DFT results

Ca3Pd4Sn2 (C2/m) / SevenNet-l3i5 (machine-learned potential) / ΔEf: -0.77 eV atom⁻¹
Zr3ZnIn2 (P4/mmm), neutral H interstitial, 24-atom cell, from the pure elements / LDA (remark: doubtful: it includes the strain energy of another functional's geometry) / defect formation enthalpy ΔHf: -0.34 eV
Ta2W2S7Te (P3m1), neutral S vacancy defect (site 5 of 7), 36-atom cell, from the pure elements / r²SCAN+D3(BJ) / defect formation enthalpy ΔHf: 3.10 eV
Sc4Si3 (I-43d) / HSE03 / electronic DOS in a window of about ±0.4 eV centered on the Fermi energy: 0.396 states/eV per atom